First-principles data

Q: What does r2SCAN with HSE06's shift give for amorphous Ge41Te59 (remark: a learned potential made the glass; this method failed a lab check: Tauc gap, between like materials)?
A: The theoretical Tauc gap is 0.403 eV.

Q: What does r2SCAN with HSE06's shift give for amorphous Hf33.9O62.8N3.3 (remark: a learned potential made the glass)?
A: The theoretical Tauc gap is 4.73 eV and the refractive index at 633 nm is 2.141.

Q: What does r2SCAN with HSE06's shift give for amorphous Ti20.1Bi15.8O64 (remark: a learned potential made the glass)?
A: The theoretical Tauc gap is 3.73 eV and the refractive index at 633 nm is 2.424.

Q: What does r2SCAN with HSE06's shift give for amorphous Zn16.1Si11W7.3In2.2O63.4 (remark: a learned potential made the glass)?
A: The theoretical Tauc gap is 4.43 eV and the refractive index at 633 nm is 1.802.

Task: estimate the r2SCAN with HSE06's shift result for amorphous Hf60Lu40 oxynitride with 50% N (remark: a learned potential made the glass).
Answer: theoretical Tauc gap 3.24 eV and refractive index at 633 nm 2.413

Task: estimate the r2SCAN with HSE06's shift result for amorphous Hf28.5Lu5.8O65.7 (remark: a learned potential made the glass).
Answer: theoretical Tauc gap 5.47 eV and refractive index at 633 nm 2.060

Q: What does r2SCAN with HSE06's shift give for amorphous B23.3Al16.8Ca6.5O26.7N26.7 (remark: a learned potential made the glass)?
A: The theoretical Tauc gap is 4.70 eV and the refractive index at 633 nm is 1.796.

Task: estimate the r2SCAN with HSE06's shift result for amorphous Si16.4Ca10B7.6Al6O54.1N6 (remark: a learned potential made the glass).
Answer: theoretical Tauc gap 5.89 eV and refractive index at 633 nm 1.610

Q: What does r2SCAN with HSE06's shift give for amorphous germanium-antimony-tellurium-selenium (20 at.% Ge, 12 at.% Sb, 18 at.% Te and 50 at.% Se) (remark: a learned potential made the glass; this method failed a lab check: Tauc gap, between like materials)?
A: The theoretical Tauc gap is 1.23 eV.

Q: What does r2SCAN with HSE06's shift give for amorphous Hf49Ta32Y19 oxide (remark: a learned potential made the glass)?
A: The theoretical Tauc gap is 5.01 eV and the refractive index at 633 nm is 2.092.

Q: What does r2SCAN with HSE06's shift give for amorphous Si78B12Al10 oxide (remark: a learned potential made the glass)?
A: The theoretical Tauc gap is 7.69 eV and the refractive index at 633 nm is 1.473.

Task: estimate the r2SCAN with HSE06's shift result for amorphous Sb25Ge11Te39Se25 (remark: a learned potential made the glass; this method failed a lab check: Tauc gap, between like materials).
Answer: theoretical Tauc gap 0.862 eV

Q: What does r2SCAN with HSE06's shift give for amorphous Si35.6Zr1.9O37.5N25 (remark: a learned potential made the glass)?
A: The theoretical Tauc gap is 4.31 eV and the refractive index at 633 nm is 1.716.

Task: estimate the r2SCAN with HSE06's shift result for amorphous Si23Y9.6Al2.8O64.6 (remark: a learned potential made the glass).
Answer: theoretical Tauc gap 6.63 eV and refractive index at 633 nm 1.629

Task: estimate the r2SCAN with HSE06's shift result for amorphous antimony-tellurium-selenium-sulfur (40 at.% Sb, 9 at.% Te, 10 at.% Se and 41 at.% S) (remark: a learned potential made the glass; this method failed a lab check: Tauc gap, between like materials).
Answer: theoretical Tauc gap 1.53 eV

Q: What does r2SCAN with HSE06's shift give for amorphous Ta15.5Ti13.7Bi1.9O68.9 (remark: a learned potential made the glass)?
A: The theoretical Tauc gap is 4.16 eV and the refractive index at 633 nm is 2.239.

Q: What does r2SCAN with HSE06's shift give for amorphous Zr17.9Ti10.4Pb7.5O64.2 (remark: a learned potential made the glass)?
A: The theoretical Tauc gap is 3.84 eV and the refractive index at 633 nm is 2.283.

Q: What does r2SCAN with HSE06's shift give for amorphous germanium-antimony-tellurium-sulfur (14 at.% Ge, 5 at.% Sb, 31 at.% Te and 50 at.% S) (remark: a learned potential made the glass; this method failed a lab check: Tauc gap, between like materials)?
A: The theoretical Tauc gap is 1.15 eV.

Q: What does r2SCAN with HSE06's shift give for amorphous Ta18Bi14.8O67.2 (remark: a learned potential made the glass)?
A: The theoretical Tauc gap is 4.02 eV and the refractive index at 633 nm is 2.227.

Task: estimate the r2SCAN with HSE06's shift result for amorphous gallium-germanium-antimony-tellurium (10 at.% Ga, 18 at.% Ge, 15 at.% Sb and 57 at.% Te) (remark: a learned potential made the glass; this method failed a lab check: Tauc gap, between like materials).
Answer: theoretical Tauc gap 0.722 eV

Q: What does r2SCAN with HSE06's shift give for amorphous Si94Y6 oxynitride with 50% N (remark: a learned potential made the glass)?
A: The theoretical Tauc gap is 4.85 eV and the refractive index at 633 nm is 1.810.

Q: What does r2SCAN with HSE06's shift give for amorphous Si40.2B2.6O3.4N53.8 (remark: a learned potential made the glass)?
A: The theoretical Tauc gap is 4.36 eV and the refractive index at 633 nm is 2.005.

Task: estimate the r2SCAN with HSE06's shift result for amorphous Sb19Ge12Se64S5 (remark: a learned potential made the glass; this method failed a lab check: Tauc gap, between like materials).
Answer: theoretical Tauc gap 1.51 eV

Q: What does r2SCAN with HSE06's shift give for amorphous La17.7Zr12.8Ta5O64.5 (remark: a learned potential made the glass)?
A: The theoretical Tauc gap is 5.14 eV and the refractive index at 633 nm is 2.102.

Q: What does r2SCAN with HSE06's shift give for amorphous Zr21Ti12.3O66.7 (remark: a learned potential made the glass)?
A: The theoretical Tauc gap is 4.34 eV and the refractive index at 633 nm is 2.267.

Q: What does r2SCAN with HSE06's shift give for amorphous Si30.1Mg7.5O51.8N10.6 (remark: a learned potential made the glass)?
A: The theoretical Tauc gap is 5.51 eV and the refractive index at 633 nm is 1.599.

Q: What does r2SCAN with HSE06's shift give for amorphous Nb22.1Bi9O68.8 (remark: a learned potential made the glass)?
A: The theoretical Tauc gap is 3.95 eV and the refractive index at 633 nm is 2.216.

Task: estimate the r2SCAN with HSE06's shift result for amorphous Si31.4B2.4O66.3 (remark: a learned potential made the glass).
Answer: theoretical Tauc gap 8.23 eV and refractive index at 633 nm 1.457

Q: What does r2SCAN with HSE06's shift give for amorphous Hf14.8Si13.4Al6.2O65.6 (remark: a learned potential made the glass)?
A: The theoretical Tauc gap is 6.09 eV and the refractive index at 633 nm is 1.773.

Task: estimate the r2SCAN with HSE06's shift result for amorphous Ge47Sb6Se27Te20 (remark: a learned potential made the glass; this method failed a lab check: Tauc gap, between like materials).
Answer: theoretical Tauc gap 0.550 eV

Task: estimate the r2SCAN with HSE06's shift result for amorphous B31.8Li13.6O54.5 (remark: a learned potential made the glass).
Answer: theoretical Tauc gap 7.28 eV and refractive index at 633 nm 1.534

Task: estimate the r2SCAN with HSE06's shift result for amorphous Zr19.4Ta11.9O68.7 (remark: a learned potential made the glass).
Answer: theoretical Tauc gap 4.76 eV and refractive index at 633 nm 2.187